First-principles data

Calculations on Be on B's site next to a vacancy of N in h-BN in P63/mmc (at the measured lattice, charge -1, spin 1/2, about C2v symmetry, nucleus: B with 3 N at 1.40 to 1.46 Å, 2.59 Å from the atom with the most spin, mean of 2 alike) with HSE06 yield a nuclear quadrupole coupling constant of ¹¹B of 3.66 MHz, an asymmetry of the EFG tensor of 0.24, a site spin magnetisation (Voronoi-cell integration) of 0.020 electrons, a Ns↑ − Ns↓ in the atom's PAW sphere of 0.001 electrons and a spin-up minus spin-down p occupation in the atom's PAW sphere of 0.012 electrons.